{"formula": "monoclinic indium gallium zinc oxide InGaZnO4", "sg": "P2/m", "case": "Au atom occupying a Ga lattice site (AuGa), Ga and Zn ordered in rows, charge 0, atom: O with 1 Ga at 2.03 Å, 2 Zn at 2.03 to 2.04 Å and 1 Au at 2.04 Å, 2.0 Å from the defect", "xc": "PBEsol ΔSCF on r²SCAN geometries", "remark": "such values missed their lab check; less sure, as charge may have moved towards the hole", "core-level O 1s binding-energy shift (relative to the same site in the perfect crystal) [eV]": 0.54, "core-level O 1s binding-energy shift (relative to the mean over O's sites in the perfect crystal) [eV]": 0.64}
{"formula": "amorphous In-Ga-Zn-O (In:Ga:Zn = 2:1:1)", "case": "O atom (neighbours Ga at 1.87 Å (which has 3 O), Zn at 2.02 Å (4 O), In at 2.22 Å (5 O), In at 2.31 Å (6 O); 2.91 Å from the defect) at interstitial H (charge -1; as H on metal; nearest metals Ga at 1.5 Å, In at 2.3 Å, In at 2.9 Å, In at 3.1 Å and In at 3.3 Å)", "xc": "r²SCAN ΔSCF", "remark": "not checked against measurements; a learned potential made the glass; usually not the lowest form at this charge; includes a lasting rearrangement of the glass; without the cell's charged background, about 0.2 eV higher per unit of positive charge", "core-level O 1s binding-energy shift (relative to its element's mean in the defect-free film) [eV]": 0.53}
{"formula": "α-Al2O3", "sg": "R-3c", "case": "C–H complex (C_O–H_i), charge +1, atom: O with 1 C at 1.71 Å and 3 Al at 1.84 to 2.04 Å, 1.7 Å from the defect", "xc": "HSE06 ΔSCF on r²SCAN geometries", "remark": "such values missed their lab check", "core-level O 1s binding-energy shift (relative to the perfect crystal) [eV]": 1.38}
{"formula": "SiO2 on Si0.75Ge0.25(110) strained to Si", "case": "O atom (bonded to 2 Si at 1.61 to 1.64 Å with an angle of 137°; 2.6 Å from the defect's centre; 5.4 Å into the amorphous SiO2 from the interface) at an O vacancy (charge 0; 4.7 Å into the amorphous SiO2 from the interface) in a stack", "xc": "r²SCAN ΔSCF on HSE06 geometries", "remark": "atoms' shifts narrowly missed their lab check; one small model of the interface", "core-level O 1s binding-energy shift (relative to the mean line inside the amorphous SiO2 without the defect) [eV]": -0.11}